DFT results

reaction RhF₂(OH)(g) → RhF(OH)(g) + F(g) by ωB97M-V//ωB97X-D3(BJ) (remark: not checked against measurements) → bond dissociation energy at 0 K 2.84 eV